First-principles data

In4Te2SeS (R3m), Sb_Te (site 1 of 2), 1 in every 8 substituted
functional: r²SCAN+rVV10
substitution energy: 1.48 eV

HfTiTa2Ge2 (I4mm)
functional: BEEF-vdW
density of electronic states g(E) within roughly 0.4 eV on either side of the Fermi level: 0.567 states/eV per atom

InGa3AlP5 (Cm)
functional: r²SCAN
formation energy: -0.53 eV/atom

Fe2CoPt9 (P4/mmm), Pt_Fe^×, 48-atom supercell, referenced to the pure elements
functional: MACE-MPA-0 (machine-learned potential)
remark: not the ground state
ΔEf: 0.71 eV

layered perovskite Sr2RuO4 (1 0 0) surface, film thickness 7.7 Å
functional: HISS+SOC
remark: doubtful
conduction band minimum below the vacuum level: 3.18 eV

Hf3CuC (1 1 0) surface (Cmcm), film thickness 12.6 Å
functional: HSE06
density of electronic states g(E) within roughly 0.2 eV on either side of the Fermi level: 0.420 states/eV per atom

HfZr3SeTe7 (Pm), As substituting for Te (site 5 of 7), 1 in 14
functional: optB88-vdW
density of electronic states g(E) within roughly 0.4 eV on either side of the Fermi level: 0.278 states/eV per atom

WTiMo2S8 (Pmm2), Sb substituting for Mo (site 2 of 2), 1 in 4
functional: r²SCAN+D3(BJ)
density of electronic states g(E) within roughly 0.4 eV on either side of the Fermi level: 0.251 states/eV per atom